Calculated properties

C18H12N4 in #2, P = 2 GPa by HSE06+D3 -> maximum first-shell bond length around hydrogen 1.091 angstrom, volumetric strain -12.28 %
C10H14MgN4O8 in P-1, -0.75% biaxial strain in the (001) plane by HSE06+D3 -> maximum first-shell bond length around hydrogen 1.083 angstrom
C8H26Al2N4 in #2, P = 1.5 GPa by HSE06+D3 -> maximum first-shell bond length around hydrogen 1.584 angstrom, volumetric strain -9.681 %
C2H6Zn in #14, P = 1 GPa by HSE06+D3 -> maximum first-shell bond length around hydrogen 1.093 angstrom, volumetric strain -9.971 %
C5H10N10O2 in P-1, at 0.5 GPa by HSE06+D3 -> maximum first-shell bond length around hydrogen 1.092 angstrom, volumetric strain -3.976 %
C4H10N2O4 in #19, (001) biaxial strain, ε = -1% by HSE06+D3 -> maximum first-shell bond length around hydrogen 1.093 angstrom
C2H7ClN4O5 in #14, P = 4 GPa by r2SCAN+D3(BJ) -> maximum first-shell bond length around hydrogen 1.024 angstrom, volumetric strain -12.13 %
C8H4N2S2 in #14, P = 4 GPa by r2SCAN+D3(BJ) -> maximum first-shell bond length around hydrogen 1.079 angstrom, volumetric strain -15.17 %
C20H10N4O2 in #2, P = 4 GPa by r2SCAN+D3(BJ) -> maximum first-shell bond length around hydrogen 1.083 angstrom, volumetric strain -13.83 %
C4H10NO5Re in Pca21, at 0.5 GPa by r2SCAN+D3(BJ) -> maximum first-shell bond length around hydrogen 1.097 angstrom, volumetric strain -2.880 %
C24H18N6 in P-1 by HSE06+D3 -> maximum first-shell bond length around hydrogen 1.092 angstrom
C6H18SSi2 in #15, P = 2 GPa by HSE06+D3 -> maximum first-shell bond length around hydrogen 1.091 angstrom, volumetric strain -13.59 %
C7H3ClN2O2 in #2, (001) biaxial strain, ε = +0.75% by HSE06+D3 -> maximum first-shell bond length around hydrogen 1.084 angstrom, out-of-plane strain normal to (001) -0.503 %
C16H4F10N4 in #2, P = 1 GPa by r2SCAN+D3(BJ) -> maximum first-shell bond length around hydrogen 1.084 angstrom, volumetric strain -5.653 %
C10H2Cl2O2S2 in #14, P = 6 GPa by r2SCAN+D3(BJ) -> maximum first-shell bond length around hydrogen 1.075 angstrom, volumetric strain -19.38 %
C7H8N4S in #4, (001) biaxial strain, ε = -2% by HSE06+D3 -> maximum first-shell bond length around hydrogen 1.092 angstrom
C9H5N in P-1, +0.75% biaxial strain in the (001) plane by r2SCAN+D3(BJ) -> maximum first-shell bond length around hydrogen 1.085 angstrom, out-of-plane strain normal to (001) -0.545 %
C6H3F3 in C2/c, at 1.5 GPa by r2SCAN+D3(BJ) -> maximum first-shell bond length around hydrogen 1.079 angstrom, volumetric strain -10.02 %
C10H6B2F4N4 in #12, P = 4 GPa by r2SCAN+D3(BJ) -> maximum first-shell bond length around hydrogen 1.074 angstrom, volumetric strain -14.47 %
C14H12O8S4 in #2, uniaxially strained by +3.6% along [100] by r2SCAN+D3(BJ) -> maximum first-shell bond length around hydrogen 1.090 angstrom, mean transverse normal strain -1.309 %
C6H16O14 in #2, (001) biaxial strain, ε = -1% by rVV10 -> maximum first-shell bond length around hydrogen 1.016 angstrom
C8H8Br4 in #14, (001) biaxial strain, ε = +2.25% by HSE06+D3 -> maximum first-shell bond length around hydrogen 1.097 angstrom, out-of-plane strain normal to (001) -1.462 %
C4H4Cl2 in #2, P = 1.5 GPa by HSE06+D3 -> maximum first-shell bond length around hydrogen 1.083 angstrom, volumetric strain -12.34 %
C6H10Br2HgN2S4 in #2, P = 1.5 GPa by HSE06+D3 -> maximum first-shell bond length around hydrogen 1.094 angstrom, volumetric strain -10.20 %